Calculated properties

When double perovskite LiLa2SbO6 is calculated with HSE06, the theoretical E_g is 6.1 eV.
When MgNiGe (F-43m, No. 216) is calculated with r2SCAN, the elastic shear modulus is 40 GPa and the Young's modulus is 105 GPa.